Calculated properties

* Mn2SeSO8 (Amm2, no. 38), -1% biaxial strain in the (001) plane: PBE+U largest spin moment on one atom 4.672 μB
* SrYCoO4 (Cmmm, no. 65), Amm2 order with 67% unlike pairs: AM05 largest spin moment on one atom 0.332 μB
* MgVPCl (P4/mmm, no. 123), on the lattice of MgVPBr: revPBE largest spin moment on one atom 2.617 μB
* HgMnS2 (Cm, no. 8): mBJ largest spin moment on one atom 4.304 μB
* TlNiO2F2 (P2_1/m, no. 11): PBE+U largest spin moment on one atom 1.410 μB
* Cd2CoBiO6 (Cmc2_1, no. 36): r²SCAN largest spin moment on one atom 2.900 μB
* ordered VSe1.5Te0.5, sheet: GGA-PBEsol largest spin moment on one atom 0.910 μB
* NaCoZr2F11 (C2/m, no. 12): GGA-PBEsol largest spin moment on one atom 2.643 μB
* CaFeOS (Cmc2_1, no. 36), -1% biaxial strain in the (001) plane: vdW-DF-cx largest spin moment on one atom 2.951 μB
* KFeTe2 (C2/c): GGA-PBE largest spin moment on one atom 2.891 μB
* SmAsO4 (I41/a), -3.6% uniaxial strain along [100]: r²SCAN largest spin moment on one atom 4.820 μB, uniaxial stress, positive in tension -5.325 GPa
* KNaCr2Se4 (C2/m, no. 12), spins ferromagnetic: WC largest spin moment on one atom 2.752 μB